Calculated properties

Q: What does r2SCAN+rVV10 give for the reaction SiH4(g) → SiH3* + H* (dissociative adsorption; SiH3 goes to the Ge rest atom and H to the Ge adatom) at an adatom and the nearest rest atom (bare Ge and bare Ge) on clean Ge(111)-2×2 with adatoms (1.66 nm² cell)?
A: The Si-Ge bond length of the newly formed bond in the product is 2.38 Å and the H-Ge bond length of the newly formed bond in the product is 1.55 Å.